First-principles data

O12 Sc4 Ti3 [R-3, #148] by DFT-PBE → enthalpy of formation -3.23 eV atom⁻¹
Al2 Ga1 N3 [Cm, #8] by DFT-PBEsol → enthalpy of formation -1.22 eV atom⁻¹
Br3 Mg2 P1 Pb1 [P4/mmm, #123] by PBE+D3 → enthalpy of formation -0.95 eV atom⁻¹
C2 Fe3 Ga2 V3 [P-4m2, #115] by RPBE (remark: doubtful: it includes the strain energy of another functional's geometry) → enthalpy of formation -0.18 eV atom⁻¹